{"formula": "F-for-O substitution in amorphous In-Zn oxide with 1 In to every 5 Zn", "case": "site average, E_F at the conduction-band edge, referenced to ½F2 and ½O2", "xc": "HISS", "remark": "a learned potential made the glass; not checked against measurements", "defect formation energy E^f[X^q] for q = +1 [eV]": -0.98}
{"formula": "an O vacancy near the interface of amorphous SiO2 on monolayer MoS2", "case": "5.5 Å into the amorphous SiO2 from interface 2, at a site bonded to 2 Si", "xc": "r2SCAN+rVV10", "remark": "one site in one model; not converged with the cell's size; the same calculation in HSE06 missed its lab check", "effective correlation energy U_eff at charge state +1 [eV]": -1.56}
{"formula": "interstitial H near the interface of amorphous HfO2 on amorphous In2O3", "case": "0.9 Å into the amorphous In2O3 from interface 1, bonded to 1 O at charge +1, bonded to 2 In at charge -1", "xc": "r²SCAN", "remark": "one site in one model; shallow levels aren't counted", "lowest-formation-energy charge state across the whole amorphous In2O3 band gap [e]": 1}
{"formula": "CH2CHCHCH* → CH2CHCCH* + H* on Rh(100)", "xc": "harmonic transition-state theory on r2SCAN+rVV10//rev-vdW-DF2", "remark": "the same calculation in rev-vdW-DF2 missed its lab check on barriers", "log10(k_f/s⁻¹) at 200 °C": 11.8, "log10(k_f/s⁻¹) at 300 °C": 12.0, "log10(k_f/s⁻¹) at 400 °C": 12.2, "log10 of the reverse rate constant in s⁻¹ at 300 °C, per site at unit coverages": 6.5}
{"formula": "aqueous acid attack by H3O⁺ on cluster-modeled SiGe (SiH2(GeH3)-OH) with hydrolytic Si-O bond rupture", "case": "plus 3 explicit H2O, etchant conc. 1 M, proceeding associatively", "xc": "PBE0-D3(BJ)/SMD//B3LYP-D4", "remark": "this method missed its lab check; the change with temperature is unreliable; probably too high, as the hydronium must stay beside the bond", "common logarithm of the transition-state theory (TST) rate per bond per second in 1 molar etchant at 80 °C": 4.3, "common logarithm of the transition-state theory (TST) rate per bond per second in 1 molar etchant at 160 °C": 4.4}
{"formula": "N_O defect near the interface between amorphous Al2O3 and the amorphous InGa3Zn2O8 beneath it", "case": "2.5 Å deep in the a-InGa3Zn2O8 layer measured from interface 1, bonded to 2 Ga and 2 Zn", "xc": "HSE06", "remark": "one site in one model", "total spin magnetic moment (q = +1) [μ_B]": 0.00, "shortest bond length of the N atom, to O, charge state +1 [Å]": 1.456, "partial charge of the nitrogen atom from intrinsic atomic orbitals, charge state +1 [e]": -0.65}
{"formula": "O diffusion along the (11-21)[1-100] symmetric tilt grain boundary in hcp Ti", "xc": "RPBE", "remark": "the same calculation in r2SCAN missed its lab check", "relative energy of substitutional O, referenced to the most stable O state there [eV]": 1.98, "relative energy of interstitial O, referenced to the most stable O state there [eV]": 0.00}
{"formula": "a 4-atom Ni cluster on Ir(111)", "case": "lowest form found, unreacted with the surface", "xc": "RPBE", "remark": "the same calculation in r2SCAN+rVV10 missed its lab check", "cluster binding energy per atom vs. separated adatoms on the surface (positive = bound) [eV]": 0.19, "energy to remove one atom from the cluster as an isolated adatom [eV]": 0.21, "energy per atom above the bulk-metal reference [eV]": 0.43, "cohesive energy per atom of the adsorbed cluster, including its bonding to the surface, vs. free atoms (positive = bound) [eV]": 3.70, "energy to split into supported clusters of 2 and 2 atoms [eV]": 0.49}